First-principles data

La3Y5ScGa6 (space group F222)
functional: DFT (r2SCAN)
electronic density of states near the Fermi level (within about 0.4 eV): 0.834 states/eV per atom